monoclinic InGa3Al2P6(100) (C2), slab thickness = 5.9 Å
functional: HSE06
mean nearest-neighbour (NN) spacing: 2.356 Å
height difference between the highest and lowest nuclei in the film: 4.532 Å
min. internuclear distance: 2.329 Å

Ba5Ca (Amm2), (110) surface, 9.1 Å film
functional: r2SCAN
mean nearest-neighbour (NN) spacing: 4.037 Å
height difference between the highest and lowest nuclei in the film: 8.270 Å
min. internuclear distance: 3.847 Å

tetragonal YbNi2P2(100) (I4/mmm), slab thickness = 7.7 Å
functional: r2SCAN
mean nearest-neighbour (NN) spacing: 2.329 Å
height difference between the highest and lowest nuclei in the film: 5.932 Å
min. internuclear distance: 2.169 Å

rhombohedral Nb2V3Mo2(10-11) (R-3m), slab thickness = 3.7 Å
functional: r2SCAN
mean nearest-neighbour (NN) spacing: 2.402 Å
height difference between the highest and lowest nuclei in the film: 2.644 Å
min. internuclear distance: 2.354 Å

HfO2 (P42/nmc)
functional: r2SCAN
remark: doubtful: two programs disagree under PBEsol
mean nearest-neighbour (NN) spacing: 2.051 Å
mean separation ⟨d⟩ between hafnium and its 4 closest neighbors: 2.051 Å

Ga3Al2P2Sb3 (Cm), (010) surface, 4.1 Å film
functional: r2SCAN
mean nearest-neighbour (NN) spacing: 2.392 Å
height difference between the highest and lowest nuclei in the film: 3.020 Å
min. internuclear distance: 2.284 Å

monoclinic Pb3SnSSe3(010) (Cm), slab thickness = 10.6 Å
functional: HSE06
mean nearest-neighbour (NN) spacing: 2.735 Å
height difference between the highest and lowest nuclei in the film: 8.516 Å
min. internuclear distance: 2.456 Å

orthorhombic V3Mo2Ru(010) (Cmmm), slab thickness = 19.2 Å
functional: r2SCAN
mean nearest-neighbour (NN) spacing: 2.580 Å
height difference between the highest and lowest nuclei in the film: 17.20 Å
min. internuclear distance: 2.509 Å

monoclinic NbCo2Te3 (P2_1/m), two-dimensional structure, layer number N = 1
functional: rVV10
mean nearest-neighbour (NN) spacing: 2.585 Å
thickness excluding van der Waals radii: 3.958 Å
unit cell dimension a: 3.746 Å
lattice parameter b: 10.72 Å

Pb3S2Se (P21/m), (010) surface, 12.0 Å film
functional: r2SCAN
mean nearest-neighbour (NN) spacing: 2.749 Å
height difference between the highest and lowest nuclei in the film: 9.080 Å
min. internuclear distance: 2.695 Å

orthorhombic Fe3Ni2(100) (Pmna), slab thickness = 4.0 Å
functional: PBEsol
mean nearest-neighbour (NN) spacing: 2.358 Å
height difference between the highest and lowest nuclei in the film: 2.413 Å
min. internuclear distance: 2.353 Å

tetragonal AgCu7(100) (I4/mmm), slab thickness = 7.3 Å
functional: r2SCAN
mean nearest-neighbour (NN) spacing: 2.492 Å
height difference between the highest and lowest nuclei in the film: 5.946 Å
min. internuclear distance: 2.452 Å

monoclinic Ga3Al2N2P3(010) (Cm), slab thickness = 7.1 Å
functional: HSE06
mean nearest-neighbour (NN) spacing: 2.008 Å
height difference between the highest and lowest nuclei in the film: 6.235 Å
min. internuclear distance: 1.803 Å

monoclinic ordered PtS0.5Se0.75Te0.75 (Cm), two-dimensional structure, layer number N = 1
functional: r2SCAN+D3(BJ)
mean nearest-neighbour (NN) spacing: 2.507 Å
thickness excluding van der Waals radii: 8.271 Å
unit cell dimension a: 3.768 Å
lattice parameter b: 6.512 Å

Ba3Cu2O6 (I4/mmm), (101) surface, 11.5 Å film
functional: PBEsol
mean nearest-neighbour (NN) spacing: 2.122 Å
height difference between the highest and lowest nuclei in the film: 10.84 Å
min. internuclear distance: 1.833 Å

tetragonal Sr2CaBN3(110) (P4/mmm), slab thickness = 10.4 Å
functional: HSE06
mean nearest-neighbour (NN) spacing: 1.934 Å
height difference between the highest and lowest nuclei in the film: 8.039 Å
min. internuclear distance: 1.344 Å

tetragonal BeGeAs2(110) (I-42d), slab thickness = 11.4 Å
functional: HSE06
mean nearest-neighbour (NN) spacing: 2.278 Å
height difference between the highest and lowest nuclei in the film: 9.988 Å
min. internuclear distance: 2.200 Å

hexagonal Cs3AuO(10-10) (P6_3/mmc), slab thickness = 13.4 Å
functional: r2SCAN
mean nearest-neighbour (NN) spacing: 3.000 Å
height difference between the highest and lowest nuclei in the film: 11.21 Å
min. internuclear distance: 2.780 Å

orthorhombic MgYPd(001) (Pnma), slab thickness = 12.8 Å
functional: r2SCAN
mean nearest-neighbour (NN) spacing: 2.772 Å
height difference between the highest and lowest nuclei in the film: 11.37 Å
min. internuclear distance: 2.671 Å

monoclinic ordered In0.6Ga0.4P0.4As0.6(010) (Cm), slab thickness = 6.2 Å
functional: HSE06
mean nearest-neighbour (NN) spacing: 2.463 Å
height difference between the highest and lowest nuclei in the film: 4.845 Å
min. internuclear distance: 2.329 Å

CaRuCoSi2 (I-4m2), (100) surface, 10.0 Å film
functional: r2SCAN
mean nearest-neighbour (NN) spacing: 2.440 Å
height difference between the highest and lowest nuclei in the film: 8.196 Å
min. internuclear distance: 2.240 Å

cubic Co2ZnSi(110) (Fm-3m), slab thickness = 3.9 Å
functional: r2SCAN
mean nearest-neighbour (NN) spacing: 2.361 Å
height difference between the highest and lowest nuclei in the film: 2.663 Å
min. internuclear distance: 2.311 Å

cubic TaMoNiAl(110) (F-43m), slab thickness = 8.7 Å
functional: r2SCAN
mean nearest-neighbour (NN) spacing: 2.567 Å
height difference between the highest and lowest nuclei in the film: 6.717 Å
min. internuclear distance: 2.491 Å

PtNi2Cu3 (P-6m2), (11-20) surface, 3.9 Å film
functional: r2SCAN
mean nearest-neighbour (NN) spacing: 2.403 Å
height difference between the highest and lowest nuclei in the film: 2.644 Å
min. internuclear distance: 2.216 Å